Computed values

- solid Cr(C13H14)(CO)3 (C13H14 has SMILES C=CCC1C(C)=Cc2ccccc21), crystalline molecular solid, P21/c symmetry, primitive-cell Z = 4: rev-vdW-DF2 average length of the Cr–C bonds 2.097 angstrom, closest intermolecular C···C contact 3.21 angstrom, min. intermol. O-H dist. 2.37 angstrom, min. intermol. C-H dist. 2.69 angstrom
- solid Cr(C7H5N)2 (C7H5N has SMILES N#Cc1ccccc1), crystalline molecular solid, P21/c symmetry, primitive-cell Z = 4: rev-vdW-DF2 average length of the Cr–C bonds 2.148 angstrom, min. intermol. N-H dist. 2.50 angstrom, min. intermol. C-H dist. 2.81 angstrom, closest intermolecular H···H contact 2.24 angstrom